According to r²SCAN with spin–orbit coupling, C$_{14}$H$_{14}$BrNO$_{2}$ (No. 9) has a valence-band spin splitting Δ$_{v}$ of 0.00 meV and a spin splitting of the conduction band of 0.00 meV. According to r2SCAN, Zn$_{3}$Ag$_{2}$Ba (No. 191) has a reflectance at a wavelength of 450 nm of 71 %, a reflectance at a wavelength of 550 nm of 73 %, a reflectance at a wavelength of 633 nm of 72 % and a reflectance at a wavelength of 650 nm of 72 %. According to r²SCAN+rVV10, Sn$_{3}$SbTe$_{2}$ (No. 107) has a worst-axis ρ$_{0λ}$ of 39.4 ×10⁻¹⁶ Ω m². According to HSE06, Ag$_{3}$Pd$_{4}$Sb (No. 139) has a calculated bandgap energy of 0.0 eV. At the r2SCAN level, PtRh$_{2}$Fe$_{5}$ (No. 139) shows a local magnetic moment on Rh of 1.07 μB and a local magnetic moment on Pt of 0.58 μB. At the r²SCAN+rVV10 level, C22H28Cd3N2O14P2 (P-1) shows a minimum N–H interatomic distance of 1.06 angstrom, a minimum H–C interatomic distance of 1.08 angstrom, a minimum C–O interatomic distance of 1.26 angstrom, a shortest C–C distance of 1.39 angstrom, a minimum P–O interatomic distance of 1.52 angstrom and a minimum Cd–O interatomic distance of 2.17 angstrom. At the r2SCAN level, NaBiPd2F8 (I422) shows a calculated minimum vertical band gap in the presence of SOC of 1.21 eV. At the r2SCAN level, Zn$_{3}$Au$_{2}$Pu (No. 191) shows a Zn 3d PDOS per atom integrated over occupied states of 10 and a centroid of the occupied Zn 3d PDOS (E$_{F}$ = 0) of -7.66 eV. According to r2SCAN, PbZn$_{2}$Cs$_{4}$Ge (No. 38) has a minimum Zn–Ge interatomic distance of 2.39 angstrom, a minimum Zn–Pb interatomic distance of 2.66 angstrom, a minimum Cs–Zn interatomic distance of 3.76 angstrom and a minimum Cs–Ge interatomic distance of 3.90 angstrom. According to r²SCAN+rVV10, FeNi$_{2}$Te$_{3}$ (No. 11) has a Ni 3d partial density of states at the Fermi level per eV per Ni atom of 0.61, a Fe 3d partial density of states at the Fermi level per eV per Fe atom of 0.60, a Te 5s partial density of states at the Fermi level per eV per Te atom of 0.011 and a Te 5p partial density of states at the Fermi level per eV per Te atom of 0.43. According to r²SCAN+rVV10, C$_{11}$H$_{10}$F$_{2}$O$_{2}$ (No. 2) has an electron DOS effective mass of 5.5 m0, a 300 K effective density of conduction-band states N$_{C}$ of 3.2e+20 per cm³, a splitting between the lowest and second-lowest conduction bands of 0.00 eV, a hole mass of 2.6 m0, a m*$_{DOS}$,h of 5.2 m0 and an effective density of states in the valence band at 300 K of 3e+20 per cm³. According to r2SCAN, RhTi$_{3}$ (No. 71) has an unscreened Drude ħω_p of 3.71 eV, a minimum unscreened ħω_p over polarizations of 2.76 eV, a lowest plasmon frequency of 9.69 eV, a −Re(ε)/Im(ε) at a wavelength of 633 nm of 0.24, a total solar absorptance of an opaque surface of 38 % and a light transmittance τ$_{v}$ of a 10 nm layer of 21 %. At the r²SCAN+U level, PaMn$_{2}$Pb$_{3}$O$_{9}$ (No. 164) shows a Mn spin moment magnitude (with SOC) of 3.05 μB and a net spin moment with SOC of 7.00 μB per formula unit. According to r2SCAN, Sr2Mg(BO3)2 (C2/m) has a V$_{zz}$ at the Sr nucleus of 5.80 ×10²¹ V/m², a (V$_{xx}$ − V$_{yy}$)/V$_{zz}$ at the Sr site of 0.03, a Sr NQCC (absolute value) of 42.7 MHz, a frequency of the uppermost Sr NQR line of 7.12 MHz, a V$_{zz}$ at the Mg nucleus of 0.96 ×10²¹ V/m² and a (V$_{xx}$ − V$_{yy}$)/V$_{zz}$ at the Mg site of 0.68. According to r2SCAN, the 237Np Mössbauer spectrum of PbPtNpO6 (P-31c) has a Np IS vs. NpAl$_{2}$ of -57 mm/s. According to r2SCAN, UNi$_{2}$K$_{2}$Se$_{4}$ (No. 2) has a Ni 3d partial density of states at the Fermi level per eV per Ni atom of 0.51, a U 6d partial density of states at the Fermi level per eV per U atom of 0.13, a U 5f partial density of states at the Fermi level per eV per U atom of 0.88 and a Se 4p partial density of states at the Fermi level per eV per Se atom of 0.053. According to r2SCAN, Zn$_{2}$NbHf (No. 123) has a Hf 5d partial density of states at the Fermi level per eV per Hf atom of 0.81, a Nb 4d partial density of states at the Fermi level per eV per Nb atom of 0.87 and a Zn 3d partial density of states at the Fermi level per eV per Zn atom of 0.014. According to r2SCAN, In$_{3}$WHf$_{4}$ (No. 123) has a minimum Hf–W interatomic distance of 2.82 angstrom and a minimum Hf–In interatomic distance of 3.06 angstrom. At the r²SCAN shifted to the HSE06 gap level, PuPbTl$_{2}$F$_{8}$ (No. 47) shows a refractive index in the long-wavelength limit of 1.77, an electronic part of the relative permittivity (ε$_{el}$) of 3.15, a refractive index n (λ = 589 nm) of 1.82, a long-wavelength Δn of 0.013, a birefringence at 589 nm of 0.009 and a photon energy at which the direct absorption coefficient reaches 1 μm⁻¹ of 2.84 eV. At the r2SCAN level, BaLiKF$_{4}$ (No. 63) shows an electronic band gap at the r2SCAN level without SOC of 7.56 eV. At the r²SCAN shifted to the HSE06 gap level, ordered Ba$_{2.25}$Ca$_{0.75}$MoN$_{4}$ (No. 4) shows a refractive index in the long-wavelength limit of 2.35, an electronic part of the relative permittivity (ε$_{el}$) of 5.50, a refractive index n (λ = 589 nm) of 2.48, a long-wavelength Δn of 0.007, a birefringence at 589 nm of 0.012 and a constringence of 13. According to r2SCAN, Nb6FeRh (I4/mmm) has a Nb 4d PDOS per atom integrated over occupied states of 4.2, a centroid of the occupied Nb 4d PDOS (E$_{F}$ = 0) of -2.14 eV, a Fe 3d PDOS per atom integrated over occupied states of 6.7, a centroid of the occupied Fe 3d PDOS (E$_{F}$ = 0) of -2.41 eV, a Rh 4d PDOS per atom integrated over occupied states of 8.1 and a centroid of the occupied Rh 4d PDOS (E$_{F}$ = 0) of -3.48 eV. At the r2SCAN level, GaIrRhMg (No. 216) shows a volume-normalised absorption cross-section of a small spherical particle in water over 400–700 nm of 19 μm²/μm³ and a volume-normalised absorption cross-section of a small spherical particle in water over 700–1350 nm of 7.9 μm²/μm³. At the r²SCAN+U level, CoFeRhO4 (P4122) shows an electron effective mass m* of 30.00 m0. According to r²SCAN+rVV10, TcCs$_{2}$I$_{4}$Br$_{2}$ (No. 12) has a Tc spin moment magnitude (with SOC) of 2.19 μB. At the r2SCAN level, PtPd$_{4}$Sr$_{2}$Sb$_{3}$ (No. 115) shows an unscreened Drude ħω_p of 4.37 eV, a minimum unscreened ħω_p over polarizations of 2.87 eV, a lowest plasmon frequency of 12.67 eV, a −Re(ε)/Im(ε) at a wavelength of 633 nm of 0.45, a total solar absorptance of an opaque surface of 41 % and a light transmittance τ$_{v}$ of a 10 nm layer of 40 %. At the r2SCAN level, PtZrHf (No. 62) shows an average atomic basin volume of hafnium from Bader analysis of 15.0 Å3, an average atomic basin volume of zirconium from Bader analysis of 16.0 Å3 and an average atomic basin volume of platinum from Bader analysis of 30.8 Å3. According to r2SCAN, GaMg$_{5}$ (No. 187) has a density of states at the Fermi level of 0.37 per eV per atom. At the r2SCAN level, Ir$_{3}$Mo$_{2}$Mg (No. 123) (remark: metallic, and in good metals electrons carry most of the heat) shows a B/G of 1.73, a longitudinal wave velocity of 5.35 km s⁻¹, a transverse elastic wave velocity v$_{t}$ of 3.06 km s⁻¹, an average sound speed v$_{avg}$ of 3.40 km s⁻¹, a Debye temp. of 411 K and a κ$_{ph}$,min of 1.1 W/m-K. According to r2SCAN, Sc3HfZr2N6 (C2/m) has a plasma frequency of 6.22 eV, an RMS Fermi velocity of 8.61 ×10⁵ m/s, an interconnect figure of merit ρλ of 11.2 ×10⁻¹⁶ Ω m², a minimum plasma energy ħω_p of 6.19 eV, a ħω_p (max) of 6.25 eV and a product of bulk resistivity and mean free path (ρ$_{0λ}$) along the optimal axis of 11.0 ×10⁻¹⁶ Ω m². According to r²SCAN+rVV10, Zn$_{2}$HgRb$_{2}$Br$_{6}$ (No. 2) has a calculated bandgap energy of 3.8 eV. At the r2SCAN level, Sr2PtAu3Sn4 (P-4m2) shows an imaginary part of the interband dielectric function at 3 eV of 10 and an imaginary part of the interband dielectric function at 5 eV of 6.2.